Compound, Case, Theory, Remark, Result
amorphous-phase GeSe, "one N2 molecule, at one cell's bottleneck, in a ring of 10 Ge and 6 Se atoms, centred 2.32 Å from the nearest atom of the undisturbed glass, closest contact N to Se 2.79 Å", r2SCAN+rVV10, not checked against measurements; a learned potential made the glass, "overall permeation barrier along the optimal minimum-energy path (MEP) through the glass, referenced to the isolated gas species 0.92 eV; diffusion activation energy E_D (maximum along the most favourable pathway through the glass, measured from the most stable site) 1.18 eV; ΔZPE (permeation barrier) 0.04 eV"
amorphous TiSi2O6, "one NH3 molecule, at one cell's bottleneck, in a ring of 3 Ti, 6 Si and 9 O atoms, centred 2.25 Å from the nearest atom of the undisturbed glass, closest contact H to O 1.79 Å", r2SCAN on r2SCAN+rVV10 geometries, not checked against measurements; a learned potential made the glass; bonds of the glass change; counted from a lower form of the glass; a lower path may be missing, "overall permeation barrier along the optimal minimum-energy path (MEP) through the glass, referenced to the isolated gas species 0.60 eV; diffusion activation energy E_D (maximum along the most favourable pathway through the glass, measured from the most stable site) 1.72 eV"
organosilicate glass (SiCOH) with one methyl group to each Si (modelled as Si22C22O33H66), "one Cl2 molecule, at one cell's bottleneck, centred 1.09 Å from the nearest atom of the undisturbed glass, closest contact Cl to H 2.66 Å", rev-vdW-DF2 on r2SCAN+rVV10 geometries, "not checked against measurements; the glass is a bond-switching model; for the intact gas, which may also react with the glass; a lower path may be missing", "overall permeation barrier along the optimal minimum-energy path (MEP) through the glass, referenced to the isolated gas species 1.18 eV; diffusion activation energy E_D (maximum along the most favourable pathway through the glass, measured from the most stable site) 1.51 eV"
amorphous WO3, "one H2 molecule, at one cell's bottleneck, centred 3.17 Å from the nearest atom of the undisturbed glass, closest contact H to O 3.09 Å", PBE0-D3(BJ) on r2SCAN+rVV10 geometries, "not checked against measurements; a learned potential made the glass; its cells are open ones, with large voids; a lower path may be missing; the top is approximate, as no saddle converged", "overall permeation barrier along the optimal minimum-energy path (MEP) through the glass, referenced to the isolated gas species -0.07 eV; diffusion activation energy E_D (maximum along the most favourable pathway through the glass, measured from the most stable site) 0.07 eV"